Computed values

PBE gives YGaN2 (P4/mmm) an elastic constant C44 of 100.2 GPa.
PBEsol gives ordered Hg0.5Zn0.5S0.5Se0.5 (P3m1) (+0.5% biaxial strain in the (11-20) plane) an average volume per atom of 23.9 Å³ per atom.
PBEsol gives Li4SrP2 (R-3m) an average volume per atom of 17.3 Å³ per atom.
HSE06@PBE gives Hg4SnGeSe8 (C2) (+1.2% uniaxial strain along [010]) a computed lowest direct bandgap of 0.987 eV.
PBE predicts that ordered Na0.5Li0.5TaO3 (R3) has a computed lowest direct bandgap of 3.370 eV.
PBE gives ordered Sn0.5Ge0.25Si0.25O2 (Cmm2) (remark: doubtful) an average high-frequency dielectric constant of 4.442.
PET-OMat-S (machine-learned potential) predicts that NaTlO (P63mc) (+1% biaxial strain in the (0001) plane) has an elastic strain energy of 1.013 meV/atom and an average in-plane normal stress (+ tensile, − compressive) of 0.747 GPa.
LAK gives RuIrSi2 (P21) a computed energy band gap of 0.00 eV.
PBEsol gives ordered Ga1.5Al0.5O3 (Cm) (+2% uniaxial strain along [010], other dimensions held) an average nearest-neighbor distance of 1.864 Å, a shortest Ga–neighbor distance in the first coordination shell of 1.839 Å and a maximum first-shell Ga–neighbour separation r_max of 2.097 Å.
PBE predicts that paraelectric LiNbO3 (-1% biaxial strain in the (0001) plane) has an elastic strain energy of 2.114 meV/atom and an average in-plane normal stress (+ tensile, − compressive) of -2.829 GPa.
PBEsol predicts that MgGeN2 (P3m1) (+2.25% shear strain between [1-100] and [0001]) (remark: without LO-TO splitting) has a highest Γ-point phonon frequency of 817 cm^-1.
PET-OMat-S (machine-learned potential) predicts that ordered Ga0.5Al0.5Sb (R3m) (-4.5% uniaxial strain along [11-20]) has an average volume per atom of 29.4 Å³ per atom.
PBEsol predicts that ordered In0.25Ga0.25Al0.5Sb (Pm) (-0.5% uniaxial strain along [001]) has an elastic strain energy of 0.173 meV/atom and a stress along the uniaxial loading direction (positive for tension) of -0.351 GPa.
PBEsol predicts that PbAl2S4 (Cccm) (-1% biaxial strain in the (001) plane) has an elastic strain energy of 1.578 meV/atom and an average in-plane normal stress (+ tensile, − compressive) of -1.054 GPa.
MACE-MPA-0 (machine-learned potential) predicts that Hf2ZrNbO8 (Cmmm) (remark: without LO-TO splitting) has a highest Γ-point phonon frequency of 661 cm^-1.
optB88-vdW gives WVC2 (Pmm2) (+2% biaxial strain in the (001) plane) an average volume per atom of 10.3 Å³ per atom.